F6 Sr1 Zn2 in P-31m | PBEsol (remark: without LO-TO splitting) | maximum zone-center phonon frequency (no LO-TO splitting) 438 cm⁻¹
ordered Ge0.125Si0.875 in Cm | r2SCAN | unit cell dimension a 12.81 Å | length of lattice vector b 3.866 Å | cell parameter along the c axis 6.691 Å | lattice angle β of the conventional cell 100.0 deg
Au1 K5 P2 in R-3m | PBEsol | unit cell dimension a 5.565 Å | cell parameter along the c axis 26.26 Å | theoretical density 3.214 g/cm³ | average nearest-neighbour interatomic distance 2.981 Å | smallest interatomic separation 2.384 Å
I1 Sc1 Te1 in P3m1, two-dimensional (2D) nanosheet, 2 layers | rVV10 | cleaving energy 0.37 J/m^2